First-principles data

Q: What does PBEsol give for a neutral missing iron atom in LiSr4Fe3O12 [Im-3m, No. 229] (40 atoms/cell)?
A: The electronic DOS in a window of about ±0.4 eV centered on the Fermi energy is 0.567 states/eV per atom, the spin polarization around the Fermi energy is 14.42 %, the net spin magnetisation per cell is 14.33 μB and the highest spin magnetic moment among all atomic sites is 2.300 μB.

Q: What does HSEsol give for a (010) slab of BeZnS2 [Pmc21, No. 26] (6.3 Å thick)?
A: The calculated minimum direct band gap is 4.246 eV.

Q: What does PBEsol give for a (101) film of Sc5Cu4Al (about 13 Å thick ({510} on the underlying cubic axes))?
A: The a-axis length is 3.221 Å, the lattice constant b is 16.71 Å, the mean nearest-neighbor separation is 2.709 Å and the separation of the outermost nuclei along the surface normal is 11.75 Å.

Q: What does r²SCAN give for an antimony substitutional on sulfur (6-fold site) in Mg6ZrS8 [I4/mmm, No. 139] (site fraction 1/16)?
A: The substitutional energy is 4.67 eV.

Task: estimate the SevenNet-0 (machine-learned potential) result for K2LiRhF6 [Fm-3m, No. 225].
Answer: bulk modulus B 49 GPa

Q: What does r²SCAN give for a cobalt substitutional on vanadium in VIn2AlO6 [R3, No. 146] (site fraction 1/4)?
A: The net spin magnetisation per cell is 8 μB and the highest spin magnetic moment among all atomic sites is 2.607 μB.

Task: estimate the HISS result for a (001) slab of CoTi2S4 [C2/m, No. 12] (15.3 Å thick) (remark: doubtful: it includes the strain energy of another functional's geometry).
Answer: surface formation energy 1.65 J/m^2

Task: estimate the HSE06 result for Cs2IrFCl5 [I4mm, No. 107].
Answer: highest spin magnetic moment among all atomic sites 0.746 μB